First-principles data

alpha-cristobalite SiO$_2$ (101) surface, single silanol coverage 4.9 /nm², reaction O-MoOCl3* + H2S → O-MoOCl2(SH)* + HCl (co-reactant's ligand exchange; following O-H* + MoOCl4 → O-MoOCl3* + HCl; the grafted Mo is bonded to one O of the surface), 1.63 nm² surface cell by ωB97M-V//r²SCAN+rVV10 (remark: r2SCAN+rVV10 missed its lab check on barriers) => activation barrier relative to the adsorbed state 0.69 eV, relative energy of the transition state (zero = separated reactants) 0.28 eV, energy barrier of the reverse surface reaction, from adsorbed products 0.22 eV, effective energy barrier including the desorption step (largest climb from any state to any later state) 0.69 eV
Cu2O(100) with 5.6 bridging OH per nm² (a model of copper's native oxide), reaction Hacac → acac* + H* (by O-H scission; Hacac = acetylacetone (enol)), 1.43 nm² cell by HSE06-D3(BJ)//r²SCAN+rVV10 (remark: r2SCAN+rVV10 missed its lab check on barriers) => activation energy from the adsorbed state 1.03 eV, ΔE$_{TS}$ (vs. separated reactants) 0.12 eV
Si(001)-2x1:Br, reaction H2(g) + Br* → H* + HBr(g) (exchange with a surface group; the two bonds swap partners) at a surface Si atom, 2.36 nm² surface cell by r²SCAN+rVV10 (remark: not checked against measurements) => activation barrier relative to the adsorbed state 2.00 eV, relative energy of the transition state (zero = separated reactants) 1.97 eV, energy barrier of the reverse surface reaction, from adsorbed products 1.35 eV
clean W(110), reaction Ru(chd)(CO)3 → Ru(chd)(CO)2* + CO* (Ru(chd)(CO)3 = tricarbonyl(1,3-cyclohexadiene)ruthenium), 1.13 nm² supercell by rev-vdW-DF2//r²SCAN+rVV10 (remark: r2SCAN+rVV10 missed its lab check on barriers) => activation energy from the adsorbed state 0.42 eV, ΔE$_{TS}$ (vs. separated reactants) -4.62 eV